| crystal | symmetry | system | functional | remark | result |
|---|---|---|---|---|---|
| HfZrO4 | Pc | Si on Hf's site next to Si on Hf's site, polar orthorhombic phase, Hf and Zr in alternate (001) planes, charge +1, spin 1/2, about C1 symmetry, nucleus: Zr with 7 O at 2.09 to 2.29 Å, 3.7 Å from the atom with the most spin | PBEsol on HSE06 geometries | a lower, rearranged state exists | ⁹¹Zr nuclear quadrupole coupling constant (NQCC) 32.5 MHz; net unpaired spin inside the atomic Voronoi polyhedron 0.001 electrons |
| m-O₂Zr | - | chlorine-on-oxygen substitution next to a tantalum-on-zirconium substitution, charge +1, spin 1/2, on the O site with 3 Zr at a mean 2.09 Å, about C1 symmetry, nucleus: Zr with 7 O at 2.04 to 2.25 Å, 3.34 Å from the atom with the most spin | HSE | not checked against measurements | ⁹¹Zr nuclear quadrupole coupling constant (NQCC) -26.8 MHz; asymmetry parameter η 0.24 |
| monoclinic HfO₂ | P2₁/c, #14 | silicon-on-hafnium substitution next to a zirconium-on-hafnium substitution, charge +1, spin 1/2, about C1 symmetry, nucleus: Zr with 7 O at 2.01 to 2.52 Å, part of the defect, 4.1 Å from the atom with the most spin | HSE | - | ⁹¹Zr nuclear quadrupole coupling constant (NQCC) -64.7 MHz; asymmetry parameter η 0.29; net unpaired spin inside the atomic Voronoi polyhedron 0.000 electrons; d contribution to the site's PAW-sphere spin magnetisation -0.001 electrons |
| tetragonal O₄SiZr | I4₁/amd, #141 | nitrogen-on-oxygen substitution next to an yttrium-on-zirconium substitution, charge 0, spin 1, about Cs symmetry, nucleus: Zr with 7 O at 2.06 to 2.30 Å and 1 N at 2.26 Å, 2.26 Å from the atom with the most spin | HSE | - | ⁹¹Zr nuclear quadrupole coupling constant (NQCC) -15.9 MHz; asymmetry parameter η 0.80; net unpaired spin inside the atomic Voronoi polyhedron -0.018 electrons; spin-up minus spin-down s occupation in the atom's PAW sphere -0.004 electrons; p-projected spin magnetization within the atom's PAW sphere -0.001 electrons; d contribution to the site's PAW-sphere spin magnetisation -0.015 electrons |